DFT results

P substituting for Bi in CaMg2AsBi in P3m1 (1 in 9) was studied in PBEsol, where its theoretical widest gap near the Fermi level equals 0.699 eV and its theoretical gap between filled and empty levels equals 0.699 eV.
A Cd atom occupying an Au lattice site (Cd_Au) in AuAg2Sn in I-4m2, tetragonal (1-in-8 replacement) was studied in PET-OMAD-S (machine-learned potential), where its substitution energy equals 0.2 eV.
Au2ClF3 in C2, monoclinic was studied in rVV10, where its density equals 7.554 g/cm³, its mean distance to the nearest neighbour equals 2.181 Å, its mean distance from F to its 2 nearest neighbours equals 2.149 Å and its mean distance from Cl to its 2 nearest neighbours equals 2.389 Å.
MgCd2Hg2O5 in C2/m, monoclinic was studied in r2SCAN, where its density of states within about 0.4 eV of the Fermi level equals 0.108 states/eV per atom.